Simulation summary

amorphous Si0.9Ge0.1O2 on GaN was studied in r2SCAN with hybrid band edges (remark: a learned potential made the glass; this method failed a lab check: barrier for electrons), where its conduction band step from the semiconductor to the insulator equals 3.05 eV.